Simulation summary

Calculations on the neutral Cd vacancy (site 2 of 4) in Zn2Cd4S5Te (Cm) (24 atoms per supercell, pure elements as reference) with r2SCAN meta-GGA yield a formation energy of 3.91 eV.

With N12, we obtain for Cd substituting for Cr (8-fold site) in Cr4VTe8 (P-3m1) (1 in 8) a density of states within about 0.4 eV of the Fermi level of 0.610 states/eV per atom, a spin polarisation near the Fermi level of 51.06 %, a net spin moment of the cell of 22.39 μB and a largest spin moment on one atom of 2.752 μB.

With r2SCAN meta-GGA, we obtain for a Cl substitutional on S (next to 3 In and 1 Mg) in In4MnMgS8 (R3m) (on 1 of 16 sublattice sites) (remark: not the ground state) a lattice constant a of 7.683 Å, a lattice constant c of 18.67 Å, a mean distance from the doped site to its 4 nearest neighbours of 2.782 Å and a change in volume per atom of 1.607 %.

Calculations on a neutral Sc-on-As antisite (site 2 of 2) in Sc6As3SeS2 (C2/m) (36-atom cell, from the pure elements) with r²SCAN+SOC (remark: doubtful: it includes the strain energy of another functional's geometry) yield a formation energy of 5.93 eV.

With r²SCAN+D3(BJ), we obtain for Zr3TiSe12 (Cm) a volume of 23.4 Å³/atom.

Calculations on the (0001) surface of Zr4Mg3 (P63/m) (t_film = 9.9 Å) with GGA-PBEsol yield a surface energy of 1.31 J/m2.

With HSE06 hybrid DFT, we obtain for the (100) surface of Pd2PtGe2 (Cmc21) (5.7 Å film) a calculated band gap of 0.00 eV.

Calculations on the (001) surface of PbO (P212121) (13.0 Å film) with HISS yield a calculated band gap of 3.08 eV. When bulk PbO (tetragonal, P4/nmm) is measured, the band gap is 1.9 eV (indirect).